zinc-blende-phase Al0.75Sc0.25N alloyed with P on 2.08% of the anion sublattice, unstressed, disorder represented by a single Al36Sc12PN47 quasirandom cell
functional: GGA-PBEsol
remark: the same calculation in HSE06 missed its lab check
calculated band gap (counting any defect levels): 2.3 eV